Simulation summary

Task: estimate the HSE06-D3(BJ) on r²SCAN+rVV10 geometries result for a parallel bilayer of GaS midway between AbbA BccB and AbbA CaaC stacking (under a vertical pressure of 2 GPa, sites lettered from the bottom, anions in capitals) (remark: not checked against measurements; sensitive to the layer spacing, which this method didn't relax).
Answer: enthalpy (energy) relative to the AbbA BccB stacking 32.98 meV per unit cell